Formula & Space group & System & Method & Remark & Result \\
\hline
theta-Al2O3 & C2/m & interstitial H next to interstitial H, charge +1, spin 1/2, about C1 symmetry, nucleus: O with 3 Al at 1.74 to 1.83 Å, 2.46 Å from the atom with the most spin & PBEsol on HSE06 geometries & this charge is never the stable one & ¹⁷O A$_{iso}$ -31.5 MHz; anisotropic ¹⁷O hyperfine coupling constant b (A∥ = a + 2b) -7.19 MHz; ¹⁷O C$_Q$ 3.31 MHz; Voronoi spin population of the atom 0.044 electrons \\
m-zirconium dioxide & - & pair made of Ca substituting for Zr and an O vacancy, charge +1, spin 1/2, on the O site with 3 Zr at a mean 2.09 Å, about C1 symmetry, nucleus: O with 4 Zr at 2.15 to 2.27 Å, 2.73 Å from the atom with the most spin & PBEsol on HSE06 geometries & this charge is never the stable one & ¹⁷O A$_{iso}$ -1.63 MHz; anisotropic ¹⁷O hyperfine coupling constant b (A∥ = a + 2b) -3.81 MHz; ¹⁷O C$_Q$ -0.83 MHz; Voronoi spin population of the atom 0.021 electrons \\
cassiterite (tin dioxide) & - & Ni substituting for Sn, charge -1, spin 3/2, about D2h symmetry, nucleus: O with 3 Sn at 2.06 to 2.07 Å, 4.65 Å from the atom with the most spin, mean of 2 alike & r2SCAN on HSE06 geometries & the ground state is unsure; in a test radical the isotropic part was over 25% off the all-electron value & ¹⁷O A$_{iso}$ -2.65 MHz; anisotropic ¹⁷O hyperfine coupling constant b (A∥ = a + 2b) -0.59 MHz \\
ferroelectric orthorhombic hafnia & - & pair made of Mg substituting for Hf and N substituting for O, charge +2, spin 1/2, on the O site with 3 Hf at a mean 2.10 Å, about C1 symmetry, nucleus: O with 1 N at 1.34 Å, 1 Mg at 2.09 Å and 2 Hf at 2.39 to 2.83 Å, 1.34 Å from the atom with the most spin & r2SCAN on HSE06 geometries & the electron may be partly the host's own; in a test radical the isotropic part was over 25% off the all-electron value & ¹⁷O A$_{iso}$ -31.5 MHz; anisotropic ¹⁷O hyperfine coupling constant b (A∥ = a + 2b) -36.0 MHz \\
tetragonal zirconium silicate (ZrSiO$_4$) & I4$_1$/amd & pair made of H in an interstitial position and H in an interstitial position, charge +1, spin 1/2, about C1 symmetry, nucleus: O with 1 Si at 1.61 Å and 2 Zr at 2.16 to 2.21 Å, 2.16 Å from the atom with the most spin & DD-PBE0 on HSE06 geometries & this charge is never the stable one & ¹⁷O A$_{iso}$ 1.87 MHz; anisotropic ¹⁷O hyperfine coupling constant b (A∥ = a + 2b) -2.33 MHz; Voronoi spin population of the atom 0.040 electrons \\
tetragonal hafnium silicate (HfSiO$_4$) & I4$_1$/amd & Cu substituting for Hf, charge 0, spin 3/2, about Cs symmetry, nucleus: O with 1 Si at 1.67 Å and 1 Hf at 2.15 Å, 2.88 Å from the atom with the most spin & DD-PBE0 on HSE06 geometries & a lower, rearranged state exists; the ground state is unsure & ¹⁷O A$_{iso}$ -17.4 MHz; anisotropic ¹⁷O hyperfine coupling constant b (A∥ = a + 2b) -40.1 MHz; ¹⁷O C$_Q$ -13.3 MHz; Voronoi spin population of the atom 0.765 electrons \\
alpha-quartz silica & - & pair made of Al substituting for Si and Na in an interstitial position, charge +1, spin 1/2, about C1 symmetry, nucleus: O with 1 Si at 1.61 Å and 1 Al at 1.72 Å, 2.52 Å from the atom with the most spin & DD-PBE0 on HSE06 geometries & HSE06, which gave the structure, may spread the hole too far & ¹⁷O A$_{iso}$ -22.9 MHz; anisotropic ¹⁷O hyperfine coupling constant b (A∥ = a + 2b) -30.1 MHz; ¹⁷O C$_Q$ 3.99 MHz; Voronoi spin population of the atom 0.170 electrons \\
rutile germania & P4$_2$/mnm & Fe substituting for Ge, charge 0, spin 1, about D2h symmetry, nucleus: O with 3 Ge at 1.87 to 1.91 Å, 3.35 Å from the atom with the most spin, mean of 4 alike & DD-PBE0 on HSE06 geometries & - & ¹⁷O A$_{iso}$ 0.02 MHz; anisotropic ¹⁷O hyperfine coupling constant b (A∥ = a + 2b) -0.27 MHz; ¹⁷O C$_Q$ 8.06 MHz; Voronoi spin population of the atom 0.000 electrons \\
HZO (HfZrO$_4$) & Pc & pair made of F substituting for O and La substituting for Zr, polar orthorhombic phase, Hf and Zr in alternate (001) planes, charge -1, spin 1/2, on the O site with 1 Hf and 2 Zr at a mean 2.11 Å, about C1 symmetry, nucleus: O with 2 Hf at 2.13 to 2.19 Å and 2 Zr at 2.14 to 2.17 Å, 2.17 Å from the atom with the most spin & PBEsol on HSE06 geometries & this charge is never the stable one & ¹⁷O A$_{iso}$ 0.15 MHz; anisotropic ¹⁷O hyperfine coupling constant b (A∥ = a + 2b) -5.77 MHz; ¹⁷O C$_Q$ -0.81 MHz; Voronoi spin population of the atom 0.073 electrons \\
cubic yttria & Ia-3 & pair made of Zr substituting for Y and an O vacancy, charge 0, spin 1/2, on the Y site with 6 O at a mean 2.28 Å, about C1 symmetry, nucleus: O with 4 Y at 2.26 to 2.31 Å, 5.73 Å from the atom with the most spin & PBEsol on HSE06 geometries & - & ¹⁷O A$_{iso}$ -7.43 MHz; anisotropic ¹⁷O hyperfine coupling constant b (A∥ = a + 2b) -1.35 MHz; ¹⁷O C$_Q$ -0.73 MHz; Voronoi spin population of the atom 0.028 electrons \\
tetragonal SrTiO3 & I4/mcm & Mn on Ti's site, charge -1, spin 2, about C1 symmetry, nucleus: O with 1 Ti at 1.83 Å, 1 Mn at 2.09 Å and 4 Sr at 2.65 to 2.82 Å, 2.09 Å from the atom with the most spin, mean of 2 alike & hybrid DFT (HSE06) & some of the distortion may be the host's own & ¹⁷O A$_{iso}$ -16.3 MHz; anisotropic ¹⁷O hyperfine coupling constant b (A∥ = a + 2b) -1.84 MHz; ¹⁷O C$_Q$ -0.42 MHz; asymmetry parameter η 0.40; Voronoi spin population of the atom 0.060 electrons; PAW-sphere s spin population of the atom 0.007 electrons \\
bixbyite indium(III) oxide & - & Os substituting for In, charge +3, spin 1, on the In site with 6 O at a mean 2.19 Å, about C2 symmetry, nucleus: O with 1 Os at 1.85 Å and 3 In at 2.38 to 2.44 Å, 1.85 Å from the atom with the most spin, mean of 2 alike & hybrid DFT (HSE06) & - & ¹⁷O A$_{iso}$ -4.95 MHz; anisotropic ¹⁷O hyperfine coupling constant b (A∥ = a + 2b) -9.05 MHz; ¹⁷O C$_Q$ -6.07 MHz; asymmetry parameter η 0.54; Voronoi spin population of the atom 0.111 electrons; PAW-sphere s spin population of the atom 0.002 electrons \\
cubic magnesium oxide (MgO) & Fm-3m & pair made of Li substituting for Mg and N substituting for O, charge +3, spin 1/2, about Cs symmetry, nucleus: O with 1 N at 1.36 Å and 4 Mg at 2.13 to 2.41 Å, 1.36 Å from the atom with the most spin, mean of 2 alike & DD-PBE0 on HSE06 geometries & - & ¹⁷O A$_{iso}$ -21.6 MHz; anisotropic ¹⁷O hyperfine coupling constant b (A∥ = a + 2b) -29.6 MHz; ¹⁷O C$_Q$ -12.9 MHz; Voronoi spin population of the atom 0.152 electrons \\
rutile TiO2 & P42/mnm & Ni on Ti's site, charge +2, spin 1, about Cs symmetry, nucleus: O with 3 Ti at 1.88 to 2.13 Å, 2.74 Å from the atom with the most spin & r2SCAN on HSE06 geometries & a lower, rearranged state exists; the ground state is unsure; in a test radical the isotropic part was over 25% off the all-electron value & ¹⁷O A$_{iso}$ -6.60 MHz; anisotropic ¹⁷O hyperfine coupling constant b (A∥ = a + 2b) 2.95 MHz \\
B4 zinc oxide & - & Tc substituting for Zn, charge +2, spin 1/2, about Cs symmetry, nucleus: O with 3 Zn at 2.02 Å and 1 Tc at 2.09 Å, 2.09 Å from the atom with the most spin & DD-PBE0 on HSE06 geometries & the ground state is unsure; rough, as it's sensitive to the k-mesh & ¹⁷O A$_{iso}$ -0.39 MHz; anisotropic ¹⁷O hyperfine coupling constant b (A∥ = a + 2b) -5.70 MHz \\